First-principles data

Pt5SSe9 (P3m1), neutral Se vacancy (site 1 of 9), 45-atom supercell / rVV10 / electronic density of states near the Fermi level (within about 0.4 eV) 0.304 states/eV per atom
Zn4Hg2SeTe5 (P3m1), neutral antisite Zn on the Hg sublattice (next to 3 Se and 1 Te), relative to the pure elements, supercell of 48 atoms / DFT-LDA (remark: doubtful: it includes the strain energy of another functional's geometry) / defect formation enthalpy ΔH_f -0.41 eV